Nb2Pd2Pt (Immm) by r²SCAN → V_zz at the Pt nucleus -8.08 ×10²¹ V/m², (V_xx − V_yy)/V_zz at the Pt site 0.05
InAuZr4C2 (P-6m2) by r²SCAN → V_zz at the C nucleus 0.11 ×10²¹ V/m²
IrRu2ScC (P4/mmm) by r²SCAN → V_zz at the Ir nucleus -9.79 ×10²¹ V/m², (V_xx − V_yy)/V_zz at the Ir site 0.00, magnitude of the Ir quadrupole coupling constant 193 MHz, Ir NQR frequency ν_NQR (highest line) 96.5 MHz
Al2ZnPtLa (P4/nmm) by r²SCAN → V_zz at the Pt nucleus 0.90 ×10²¹ V/m², (V_xx − V_yy)/V_zz at the Pt site 0.00
IrRhYB2 (I-4m2) by r²SCAN → V_zz at the Ir nucleus 20.5 ×10²¹ V/m², (V_xx − V_yy)/V_zz at the Ir site 0.00
PtNiCa4 (C2/c) by r²SCAN → V_zz at the Pt nucleus 9.72 ×10²¹ V/m², (V_xx − V_yy)/V_zz at the Pt site 0.55
PtLaSb (P63/mmc) by r2SCAN+rVV10 → V_zz at the La nucleus -0.46 ×10²¹ V/m², magnitude of the La quadrupole coupling constant 2.28 MHz, La NQR frequency ν_NQR (highest line) 0.489 MHz, V_zz at the Pt nucleus 34.6 ×10²¹ V/m², (V_xx − V_yy)/V_zz at the Pt site 0.00
KAuPTe3 (C2/m) by r2SCAN+rVV10 → V_zz at the Au nucleus -48.3 ×10²¹ V/m², (V_xx − V_yy)/V_zz at the Au site 0.05
IrRuSrAs2 (I-4m2) by r²SCAN → V_zz at the Ru nucleus 1.15 ×10²¹ V/m²
HgAgRbSe2 (C2/m) by r2SCAN+rVV10 → V_zz at the Hg nucleus 39.0 ×10²¹ V/m², (V_xx − V_yy)/V_zz at the Hg site 0.34, magnitude of the Hg quadrupole coupling constant 365 MHz, Hg NQR frequency ν_NQR (highest line) 186 MHz
IrY6S5 (C2/m) by r²SCAN → V_zz at the Ir nucleus 8.20 ×10²¹ V/m², (V_xx − V_yy)/V_zz at the Ir site 0.30, magnitude of the Ir quadrupole coupling constant 162 MHz, Ir NQR frequency ν_NQR (highest line) 82.2 MHz
Pt2NiCo (Pmmm) by r²SCAN → V_zz at the Pt nucleus 8.41 ×10²¹ V/m², (V_xx − V_yy)/V_zz at the Pt site 0.15
BiAu2Sr2P (P-6m2) by r2SCAN+rVV10 → V_zz at the Sr nucleus 0.45 ×10²¹ V/m², (V_xx − V_yy)/V_zz at the Sr site 0.00, magnitude of the Sr quadrupole coupling constant 3.30 MHz, Sr NQR frequency ν_NQR (highest line) 0.550 MHz, V_zz at the Bi nucleus -36.6 ×10²¹ V/m², (V_xx − V_yy)/V_zz at the Bi site 0.00
Au2Ni3Sr (P6/mmm) by r²SCAN → V_zz at the Ni nucleus -3.31 ×10²¹ V/m², (V_xx − V_yy)/V_zz at the Ni site 0.15
LaPd3Pt2 (P6/mmm) by r²SCAN → V_zz at the Pt nucleus -12.3 ×10²¹ V/m², (V_xx − V_yy)/V_zz at the Pt site 0.00
SrYPt2Zn2 (P-3m1) by r²SCAN → V_zz at the Pt nucleus 18.9 ×10²¹ V/m², (V_xx − V_yy)/V_zz at the Pt site 0.00
Au3K2RbP2 (R-3m) by r2SCAN+rVV10 → V_zz at the Au nucleus -52.8 ×10²¹ V/m², (V_xx − V_yy)/V_zz at the Au site 0.09, magnitude of the Au quadrupole coupling constant 699 MHz, Au NQR frequency ν_NQR (highest line) 350 MHz
GaIrMn2 (P4/mmm) by r²SCAN → V_zz at the Ir nucleus -24.1 ×10²¹ V/m², (V_xx − V_yy)/V_zz at the Ir site 0.00
Zn4AuPt3Ca2 (P-4m2) by r²SCAN → V_zz at the Au nucleus 21.1 ×10²¹ V/m², (V_xx − V_yy)/V_zz at the Au site 0.00
Al5AuTe8 (P-42m) by r2SCAN+rVV10 → V_zz at the Au nucleus -2.77 ×10²¹ V/m², (V_xx − V_yy)/V_zz at the Au site 0.00, magnitude of the Au quadrupole coupling constant 36.6 MHz, Au NQR frequency ν_NQR (highest line) 18.3 MHz
BiAu4Ag (P6/mmm) by r²SCAN → V_zz at the Au nucleus 3.56 ×10²¹ V/m², (V_xx − V_yy)/V_zz at the Au site 0.00, magnitude of the Au quadrupole coupling constant 47.1 MHz, Au NQR frequency ν_NQR (highest line) 23.5 MHz
Hg2AgRb3Cl8 (P-3m1) by r2SCAN+rVV10 → V_zz at the Hg nucleus -22.0 ×10²¹ V/m², (V_xx − V_yy)/V_zz at the Hg site 0.00, magnitude of the Hg quadrupole coupling constant 206 MHz, Hg NQR frequency ν_NQR (highest line) 103 MHz
Ag2PtRhBa6 (P21/c) by r²SCAN → V_zz at the Pt nucleus -3.06 ×10²¹ V/m², (V_xx − V_yy)/V_zz at the Pt site 0.62
Au8Ir (I4/mmm) by r²SCAN → V_zz at the Ir nucleus 2.79 ×10²¹ V/m², (V_xx − V_yy)/V_zz at the Ir site 0.00, magnitude of the Ir quadrupole coupling constant 55.0 MHz, Ir NQR frequency ν_NQR (highest line) 27.5 MHz